Relaxed structures from a DFT study of O on C's site at the intrinsic stacking fault on (111) in SiC (F-43m)

They can include metastable forms, forms that only their symmetry keeps from distorting, and reference structures, such as a clean host or a free molecule. Many lattices were held, and may come from another functional. Learned potentials proposed many of the starting structures, and made any amorphous part.

A periodic cell with the fault and a point defect at one site (131 C, 1 O and 132 Si atoms), relaxed in r2SCAN:
264
Lattice="9.2362 -5.3325 0 0 10.6651 0 0 0 27.6685" pbc="T T T"
C 4.619 -2.667 1.877
C 7.691 -2.671 1.873
C 3.071 0.005 1.874
C 6.158 0 1.878
C 1.545 2.658 1.874
C 4.619 2.665 1.877
C 7.706 2.669 1.874
C 0.001 5.332 1.876
C 3.081 5.332 1.878
C 6.169 5.336 1.874
O 9.229 5.305 1.865
C 1.533 7.996 1.873
Si 4.618 -0.895 2.513
Si 7.702 -0.885 2.513
Si 3.084 1.779 2.504
Si 6.153 1.78 2.512
Si 1.536 4.447 2.513
Si 4.621 4.437 2.512
Si 7.602 4.385 2.546
Si 0.001 7.103 2.503
Si 3.085 7.112 2.513
Si 6.153 7.111 2.503
Si 1.648 9.706 2.548
Si 9.233 -3.404 2.558
C 6.16 -3.556 4.39
C 1.53 -0.884 4.388
C 4.619 -0.887 4.392
C 7.696 -0.889 4.393
C 0.001 1.768 4.393
C 3.078 1.776 4.39
C 6.16 1.777 4.392
C 1.542 4.443 4.393
C 4.62 4.445 4.392
C 7.708 4.449 4.387
C 0.001 7.111 4.39
C 3.078 7.109 4.393
Si 3.085 -1.781 5.014
Si 6.157 -1.775 5.023
Si 1.54 0.888 5.027
Si 4.622 0.888 5.023
Si 7.695 0.887 5.024
Si 0.001 3.562 5.016
Si 3.081 3.557 5.023
Si 6.154 3.552 5.015
Si 1.542 6.219 5.024
Si 4.616 6.22 5.023
Si 7.697 6.22 5.027
Si 0 8.887 5.026
C 7.697 -4.445 6.904
C 3.077 -1.777 6.902
C 6.157 -1.779 6.906
C 1.54 0.888 6.905
C 4.618 0.888 6.905
C 7.698 0.888 6.906
C 0 3.553 6.903
C 3.079 3.554 6.906
C 6.16 3.555 6.902
C 1.539 6.22 6.906
C 4.619 6.221 6.905
C 0 8.886 6.904
Si 4.619 -2.668 7.534
Si 7.695 -2.667 7.534
Si 0 -0.001 7.529
Si 3.08 0 7.534
Si 6.158 -0.001 7.531
Si 1.541 2.666 7.534
Si 4.618 2.665 7.534
Si 7.698 2.664 7.534
Si 0 5.333 7.535
Si 3.079 5.332 7.531
Si 6.157 5.333 7.534
Si 1.539 7.996 7.534
C 7.697 -2.667 9.419
C 3.079 -0.001 9.419
C 6.158 -0.001 9.419
C 1.539 2.665 9.419
C 4.619 2.665 9.419
C 7.697 2.666 9.419
C 0 5.331 9.42
C 3.079 5.331 9.419
C 6.158 5.331 9.419
C 1.54 7.998 9.419
C 4.618 7.998 9.419
C 0 10.664 9.417
Si 4.618 -0.89 10.046
Si 7.697 -0.89 10.046
Si 0 1.776 10.046
Si 3.079 1.776 10.045
Si 6.158 1.777 10.046
Si 1.539 4.442 10.046
Si 4.619 4.443 10.046
Si 7.697 4.443 10.046
Si 0 7.109 10.045
Si 3.079 7.109 10.046
Si 6.158 7.109 10.045
Si 1.54 9.775 10.046
C 4.618 -0.89 11.932
C 7.697 -0.89 11.932
C 0 1.776 11.932
C 3.079 1.776 11.932
C 6.158 1.776 11.932
C 1.54 4.442 11.932
C 4.618 4.442 11.932
C 7.697 4.442 11.932
C 0 7.109 11.932
C 3.079 7.108 11.932
C 6.158 7.109 11.932
C 1.54 9.775 11.932
Si 6.158 -1.779 12.564
Si 1.54 0.887 12.564
Si 4.618 0.887 12.564
Si 7.697 0.887 12.564
Si 0 3.553 12.564
Si 3.079 3.553 12.564
Si 6.158 3.554 12.564
Si 1.539 6.22 12.564
Si 4.618 6.22 12.564
Si 7.697 6.22 12.564
Si 0 8.886 12.564
Si 3.079 8.886 12.564
C 6.158 -1.779 14.456
C 1.54 0.887 14.456
C 4.619 0.887 14.456
C 7.697 0.887 14.456
C 0 3.553 14.456
C 3.079 3.553 14.456
C 6.158 3.553 14.456
C 1.54 6.219 14.456
C 4.618 6.219 14.456
C 7.697 6.22 14.456
C 0 8.886 14.456
C 3.079 8.886 14.456
Si 4.619 -0.891 15.087
Si 7.697 -0.891 15.087
Si 0 1.776 15.087
Si 3.079 1.776 15.087
Si 6.158 1.776 15.087
Si 1.54 4.442 15.087
Si 4.618 4.442 15.087
Si 7.697 4.442 15.087
Si 0 7.108 15.087
Si 3.079 7.108 15.087
Si 6.158 7.108 15.087
Si 1.54 9.774 15.087
C 4.619 -0.891 16.979
C 7.697 -0.891 16.979
C 0.001 1.776 16.979
C 3.079 1.776 16.979
C 6.158 1.776 16.979
C 1.54 4.442 16.979
C 4.619 4.442 16.979
C 7.697 4.442 16.979
C 0 7.108 16.979
C 3.079 7.108 16.979
C 6.158 7.108 16.979
C 1.54 9.774 16.979
Si 6.158 -1.779 17.605
Si 1.54 0.887 17.605
Si 4.619 0.887 17.605
Si 7.697 0.887 17.605
Si 0.001 3.553 17.605
Si 3.079 3.553 17.605
Si 6.158 3.553 17.605
Si 1.54 6.219 17.605
Si 4.619 6.219 17.605
Si 7.698 6.219 17.605
Si 0 8.886 17.605
Si 3.079 8.886 17.605
C 6.158 -1.78 19.492
C 1.54 0.886 19.492
C 4.619 0.886 19.492
C 7.697 0.886 19.492
C 0.001 3.553 19.492
C 3.079 3.553 19.492
C 6.158 3.553 19.492
C 1.54 6.219 19.491
C 4.619 6.219 19.491
C 7.698 6.219 19.492
C 0.001 8.885 19.492
C 3.08 8.885 19.492
Si 7.697 -2.669 20.119
Si 3.079 -0.002 20.119
Si 6.158 -0.002 20.119
Si 1.54 2.664 20.119
Si 4.618 2.664 20.119
Si 7.698 2.664 20.119
Si 0.001 5.331 20.119
Si 3.08 5.33 20.119
Si 6.158 5.331 20.119
Si 1.54 7.996 20.119
Si 4.619 7.996 20.119
Si 0.001 10.663 20.119
C 7.698 -2.669 22.007
C 3.08 -0.002 22.006
C 6.158 -0.002 22.007
C 1.54 2.664 22.007
C 4.618 2.664 22.007
C 7.698 2.664 22.007
C 0.001 5.331 22.006
C 3.079 5.33 22.007
C 6.158 5.33 22.006
C 1.54 7.996 22.007
C 4.62 7.996 22.007
C 0.001 10.663 22.007
Si 4.618 -0.892 22.633
Si 7.698 -0.891 22.633
Si 0.001 1.777 22.632
Si 3.079 1.775 22.633
Si 6.158 1.776 22.633
Si 1.539 4.441 22.633
Si 4.619 4.441 22.633
Si 7.696 4.441 22.631
Si 0.001 7.108 22.632
Si 3.08 7.108 22.633
Si 6.159 7.107 22.633
Si 1.542 9.773 22.632
C 4.619 -0.892 24.52
C 7.698 -0.891 24.52
C 0.001 1.777 24.522
C 3.078 1.774 24.524
C 6.157 1.775 24.52
C 1.54 4.442 24.52
C 4.618 4.441 24.52
C 7.696 4.44 24.521
C 0.001 7.109 24.523
C 3.08 7.108 24.52
C 6.16 7.107 24.524
C 1.542 9.773 24.521
Si 6.159 -1.777 25.146
Si 1.535 0.883 25.142
Si 4.62 0.884 25.146
Si 7.695 0.886 25.146
Si 0.001 3.556 25.145
Si 3.078 3.555 25.146
Si 6.156 3.552 25.145
Si 1.543 6.218 25.146
Si 4.617 6.217 25.146
Si 7.703 6.216 25.143
Si 0.001 8.89 25.142
Si 3.082 8.884 25.145
C 6.159 -1.779 27.033
C 1.54 0.887 27.047
C 4.618 0.886 27.034
C 7.697 0.887 27.033
C 0.001 3.552 27.036
C 3.079 3.553 27.034
C 6.159 3.554 27.036
C 1.541 6.219 27.033
C 4.619 6.219 27.034
C 7.698 6.219 27.047
C 0.001 8.884 27.044
C 3.079 8.886 27.036
Si 0.001 10.661 27.543
Si 4.625 -2.671 27.661
Si 7.692 -2.664 27.658
Si 3.085 0 27.658
Si 6.158 -0.002 27.658
Si 1.545 2.668 27.658
Si 4.614 2.662 27.66
Si 7.696 2.657 27.658
Si 0.001 5.337 27.66
Si 3.08 5.33 27.658
Si 6.152 5.333 27.658
Si 1.541 7.989 27.658
